Simulation summary

At the r²SCAN level, MgZnTe2 (P-4m2, tetragonal) (+1.5% biaxial strain in the (100) plane) shows an E(ε) − E(0) of 3.480 meV/atom and a ⟨σ_∥⟩ (tension positive) of 1.212 GPa.
At the PBEsol+D3 level, CsRbKBi (F-43m, cubic) shows a mean atomic volume of 41.9 Å3/atom.
According to PBEsol, AlInWO6 (P312, trigonal) has a relative permittivity ε_r (electronic contribution, averaged over directions) of 5.852, an isotropically averaged refractive index n(λ → ∞) of 2.419 and a birefringence Δn (n_e − n_o) of 0.187.
At the HSE06 level, HfSn2PtS8 (C2/m, monoclinic) (+3% biaxial strain in the (100) plane, other dimensions held) (remark: without LO-TO splitting) shows a highest Γ-point phonon frequency of 334 cm⁻¹.
According to HSE06, LiBaAgVSe4 (I-4, tetragonal) has a largest on-site spin moment of 1.098 μ_B.
At the PBEsol level, Co3CuAl2 (P4mm) (-1.5% biaxial strain in the (001) plane) shows a lattice parameter a of 2.749 Å, a c-axis length of 8.951 Å, a D_calc of 7.224 g/cm³, a mean nearest-neighbour (NN) spacing of 2.419 Å, a minimum first-shell distance around Cu of 2.463 Å and a distance from copper to the furthest atom in its first coordination sphere of 3.089 Å.
According to PBEsol, LiPd2Cu9 (P-3m1, trigonal) (remark: without LO-TO splitting) has a highest Γ-point phonon frequency of 414 cm⁻¹.
According to PBEsol, AgAu3Sn (Cm) has a mean atomic volume of 18.0 Å3/atom.
According to r²SCAN, CsRb3H4Se4 (P1, triclinic) has a distance from rubidium to the furthest atom in its first coordination sphere of 3.885 Å.
At the PBEsol level, nickel(II) telluride (Cmcm, orthorhombic) shows a bulk resistivity at room temperature of 13.7 μΩ-cm.
According to r²SCAN, hcp iron (P63/mmc, hexagonal) (-1.5% biaxial strain in the (11-20) plane) has a strain component in the direction normal to (11-20) of 1.013 %.
According to HSE06, zinc-blende MgSe (F-43m) (+2.25% biaxial strain in the (111) plane, other dimensions held) has a computed band gap E_g of 3.35 eV. Experiment gives unstrained MgSe (zinc blende, F-43m) a band gap of 4.05 eV (300 K).